Relaxed structures from a DFT study of the gas-phase ligand exchange HfI4 + Zn(C2H5)2 → Hf(C2H5)I3 + Zn(C2H5)I

They can include metastable forms and fragments. Learned potentials proposed many of the starting structures.

The products' complex (4 C, 10 H, 1 Hf, 4 I and 1 Zn atoms, singlet), relaxed in ωB97X-D3(BJ):
20
pbc="F F F"
Hf -2.455 0.583 -0.974
I -4.082 2.614 -1.564
I -3.67 -1.358 -2.384
I -0.708 2.47 0.378
I -0.02 -0.334 -2.135
Zn 1.309 1.024 -0.322
C 3.204 0.777 0.121
H 3.28 0.538 1.196
H 3.716 1.746 -0.008
C 3.878 -0.31 -0.725
H 3.394 -1.292 -0.591
H 3.832 -0.077 -1.802
H 4.944 -0.436 -0.466
C -2.977 -0.194 0.984
H -3.964 -0.683 0.927
H -3.046 0.602 1.744
C -1.879 -1.212 1.333
H -1.767 -1.984 0.551
H -2.093 -1.746 2.274
H -0.895 -0.728 1.462
